Calculated properties

Calculations on the (0001) facet of intermetallic BaMg3 (space group P63/mmc) (thickness t = 8.1 Å) with SevenNet-0 (machine-learned potential) yield a surface formation energy of 0.36 J m-2.

Calculations on the (101) facet of Cu2SiSe4 (space group I-42m) (thickness t = 14.2 Å) with WC (remark: doubtful: it includes the strain energy of another functional's geometry) yield a surface formation energy of 0.37 J m-2.

Calculations on the (11-20) surface of Ga5N2As2Sb (space group R3m) (5.6 Å film) with PBEsol yield a surface formation energy of 0.38 J m-2.

Calculations on the (010) facet of intermetallic TaNb2Mo3 (space group Amm2) (thickness t = 9.6 Å) with r²SCAN+SOC (remark: doubtful: it includes the strain energy of another functional's geometry) yield a surface formation energy of 3.25 J m-2.

Calculations on the (10-10) surface of LaCoZn (space group P-62m) (18.2 Å film) with r2SCAN yield a surface formation energy of 1.12 J m-2.

Calculations on the (0001) facet of tantalum aluminum silicide (TaAlSi) (space group P3212) (thickness t = 13.5 Å) with PET-OMAD-S (machine-learned potential) yield a surface formation energy of 2.20 J m-2.

With HSE06, we obtain for the (110) facet of ordered Mg0.5Zn0.5La (space group Fm-3m) (thickness t = 10.7 Å) (remark: doubtful: it includes the strain energy of another functional's geometry) a surface formation energy of 0.80 J m-2.

With r2SCAN, we obtain for the (001) facet of intermetallic TaPt2 (space group Pnma) (thickness t = 4.3 Å) a surface formation energy of 2.12 J m-2.

Calculations on the (101) surface of Zr4NiBi2 (space group I4/mcm) (6.9 Å film) with r²SCAN+rVV10 (remark: doubtful: it includes the strain energy of another functional's geometry) yield a surface formation energy of 1.64 J m-2.

With PBEsol, we obtain for the (001) facet of elemental rubidium (space group I4/mmm) (thickness t = 21.3 Å) a surface formation energy of 0.11 J m-2.

With HSE06, we obtain for the (100) facet of dinickel silicide (space group P4/nmm) (thickness t = 15.3 Å) (remark: doubtful: it includes the strain energy of another functional's geometry) a surface formation energy of 1.97 J m-2.

With TM, we obtain for the (110) facet of intermetallic Ti2CrZn (space group P4/mmm) (thickness t = 6.5 Å) (remark: doubtful: it includes the strain energy of another functional's geometry) a surface formation energy of 2.57 J m-2.